First-principles data

* β-trisilicon tetranitride, (Si_N–Ti_Si) defect complex, charge +2, spin 3/2, on the N site with 3 Si at a mean 1.74 Å, about Cs symmetry, nucleus: N with 3 Si at 1.74 to 1.76 Å and 1 Ti at 2.75 Å, 2.75 Å from the atom with the most spin, mean of 2 alike: HSE06 (remark: the ground state is unsure) ¹⁴N principal hyperfine coupling constant (smallest in magnitude) 4.33 MHz, principal component of A(¹⁴N) with the second-largest magnitude 4.62 MHz, largest-magnitude principal value of the ¹⁴N hyperfine tensor 6.37 MHz, core contribution to A_iso(¹⁴N) -0.34 MHz
* 4H-carborundum, point defect S_Si, 4H polytype, charge +2, C3v symmetry, local vibrational mode: the 3rd highest of 3, mostly of atoms other than the defect's S, in a phonon gap: HSE06 at r2SCAN's lattice (remark: its lab check passed, but had no case like this) harmonic vibrational frequency 704 cm-1
* non-crystalline In–Ga–Zn oxide with [In]:[Ga]:[Zn] = 1:2:1, O atom (bonded to 2 Ga and 1 Zn at 1.84 to 2.14 Å), defect-free, quenched sample 6: HSE06 on r2SCAN geometries (remark: such values missed their lab check; a learned potential made the glass; the sign means little, as η is near 1) ¹⁷O quadrupole coupling C_Q (eQV_zz/h) -4.76 MHz
* α-diarsenic tritelluride (C2/m, no. 12), point defect Bi_As, on the 4i site with 3 Te neighbours at a mean 2.67 Å: HSE06 (remark: this method missed its lab check) only thermodynamically stable charge state 0.00 e